[r2SCAN] WPtAu (P4/nmm): Re(ε) at 633 nm = -13, imaginary dielectric function ε2(633 nm) = 32
[r2SCAN] Sc₃Zn (Immm): Re(ε) at 633 nm = -0.58, imaginary dielectric function ε2(633 nm) = 16